First-principles data

We ran GAM on Be substituting for Pd (site 1 of 3) in PdSe in P42/m (1 in 16) and found that its mean density of states in a window of roughly ±0.4 eV centred on E$_{F}$ is 0.382 states/eV per atom.
We ran LDA (VWN) on Au4Ag3CdIn in Cm and found that its mean density of states in a window of roughly ±0.4 eV centred on E$_{F}$ is 0.306 states/eV per atom.
When a neutral F interstitial in AgHgF6 in P-1 (32-atom cell) is calculated with r2SCAN+SOC, the mean density of states in a window of roughly ±0.4 eV centred on E$_{F}$ is 0.205 states/eV per atom.
When ScGaAl in Pnma, no. 62 is calculated with DFT-LDA, the mean density of states in a window of roughly ±0.4 eV centred on E$_{F}$ is 0.563 states/eV per atom.
We ran MS1 on Ba2Ga3Al in Fmmm and found that its mean density of states in a window of roughly ±0.4 eV centred on E$_{F}$ is 0.586 states/eV per atom.
When $\mathrm{Zr_{Nb}}$ (site 3 of 3) in Ta$_{7}$Nb$_{5}$ in Cmmm, no. 65 (1 out of 10) is calculated with DFT (r2SCAN), the mean density of states in a window of roughly ±0.4 eV centred on E$_{F}$ is 1.337 states/eV per atom.
When Cl substituting for P (8-fold site) in WP2 in C2/m (8.33% Cl) is calculated with DFT (r2SCAN), the mean density of states in a window of roughly ±0.4 eV centred on E$_{F}$ is 0.306 states/eV per atom.
We ran DFT (r2SCAN) on Pt substituting for Sn in D019 Ti3Sn in P63/mmc (5.56% Pt) (remark: doubtful: the average over energy may be far from the value at the Fermi level itself, and can even change the other way) and found that its mean density of states in a window of roughly ±0.4 eV centred on E$_{F}$ is 1.095 states/eV per atom.
When AuInSn in F$\bar{4}$3m, no. 216 is calculated with WC (remark: doubtful), the mean density of states in a window of roughly ±0.4 eV centred on E$_{F}$ is 0.343 states/eV per atom.
When K$_{2}$InTiCl$_{6}$ in R$\bar{3}$, no. 148 is calculated with DFT (PBEsol), the mean density of states in a window of roughly ±0.4 eV centred on E$_{F}$ is 0.407 states/eV per atom, the DOS spin polarization near E$_{F}$ is 96.72 %, the shear modulus (VRH average) is 4.88 GPa, the VRH Young's modulus is 13.45 GPa, the elastic modulus C$_{11}$ is 33.64 GPa and the elastic modulus C$_{12}$ is 19.99 GPa.
When Ca$_{3}$Au$_{8}$Sn$_{3}$ in P$\bar{1}$, no. 2 is calculated with vdW-DF2, the mean density of states in a window of roughly ±0.4 eV centred on E$_{F}$ is 0.389 states/eV per atom.
When AgS$_{2}$ in Pa$\bar{3}$, no. 205 is calculated with hybrid DFT (HSE06), the mean density of states in a window of roughly ±0.4 eV centred on E$_{F}$ is 0.376 states/eV per atom.
When Zr$_{3}$RhCu$_{2}$Al$_{3}$ in P31m, no. 157 is calculated with r2SCAN+D3(BJ)-ATM, the mean density of states in a window of roughly ±0.4 eV centred on E$_{F}$ is 0.698 states/eV per atom.
When Sc$_{2}$Cu$_{4}$AlGa$_{5}$ in Cmmm, no. 65 is calculated with optB86b-vdW, the mean density of states in a window of roughly ±0.4 eV centred on E$_{F}$ is 0.310 states/eV per atom.
We ran HISS on RuRhNiAl3 in P4mm and found that its mean density of states in a window of roughly ±0.4 eV centred on E$_{F}$ is 0.171 states/eV per atom.
When $\mathrm{Ta_{Ti}}$ in D022 TiAl$_{3}$ (1 out of 9) is calculated with optB88-vdW, the mean density of states in a window of roughly ±0.4 eV centred on E$_{F}$ is 0.426 states/eV per atom.
We ran r2SCAN+D3(BJ) on $\mathrm{Nb_{Pd}}$ in Pd$_{2}$In$_{3}$ in P$\bar{3}$m1, no. 164 (8.33% Nb substitution) and found that its mean density of states in a window of roughly ±0.4 eV centred on E$_{F}$ is 0.349 states/eV per atom.
When a neutral Ga-on-As antisite (next to 4 Al and 2 Ga) in GaAl6P3As4 in P-1 (28-atom cell) is calculated with WC, the mean density of states in a window of roughly ±0.4 eV centred on E$_{F}$ is 0.306 states/eV per atom.
When Y$_{8}$Zn$_{2}$In in C2/m, no. 12 is calculated with DFT-LDA, the mean density of states in a window of roughly ±0.4 eV centred on E$_{F}$ is 0.979 states/eV per atom.
When Zr2Co2Al in C2/m is calculated with DFT (PBEsol) (remark: doubtful: it relaxed to a cell whose proportions differ from the given one's by over 8%), the mean density of states in a window of roughly ±0.4 eV centred on E$_{F}$ is 0.921 states/eV per atom.
When $\mathrm{Pb_{Zr}}$ in Sc$_{2}$ZrN$_{3}$ in P$\bar{3}$m1, no. 164 (1 out of 4) is calculated with BEEF-vdW, the mean density of states in a window of roughly ±0.4 eV centred on E$_{F}$ is 0.189 states/eV per atom.
When $\mathrm{Au_{Ag}}$ in CaMgAgGa in F$\bar{4}$3m, no. 216 (1 out of 8) is calculated with optPBE-vdW, the mean density of states in a window of roughly ±0.4 eV centred on E$_{F}$ is 0.447 states/eV per atom.
We ran DFT (r2SCAN) on Sb substituting for As in Sr5Si2As in Fmmm (1 in 4) and found that its mean density of states in a window of roughly ±0.4 eV centred on E$_{F}$ is 0.302 states/eV per atom.
We ran DFT (r2SCAN) on neutral $\mathrm{Va_{N}}$ (next to 3 Nb and 3 V) in Nb$_{3}$V$_{2}$N$_{5}$ in P$\bar{6}$m2, no. 187 (periodic cell with 40 atoms) and found that its mean density of states in a window of roughly ±0.4 eV centred on E$_{F}$ is 0.277 states/eV per atom.